triclinic Hf3 Lu4 O12 (No. 2) by Boltzmann equation in the hybrid HSE06 -> share of the lattice thermal conductivity that is tunnelling between modes at 300 K by the Boltzmann equation in HSE06 21.59 %, ratio of the best direction's lattice thermal conductivity to the worst's at 300 K by the Boltzmann equation in HSE06 1.40, lattice thermal conductivity in its worst direction at 300 K by the Boltzmann equation in HSE06 2.55 W/(m K), mean width of the phonons, as a share of their frequency, at 300 K by the Boltzmann equation in HSE06 2.84 %, mean lattice thermal conductivity in HSE06 at 300 K 3.02 W/(m K)
ScV2O6 (Cm) by Boltzmann equation in the hybrid HSE06 -> share of the lattice thermal conductivity that is tunnelling between modes at 300 K by the Boltzmann equation in HSE06 17.43 %, mean width of the phonons, as a share of their frequency, at 300 K by the Boltzmann equation in HSE06 4.40 %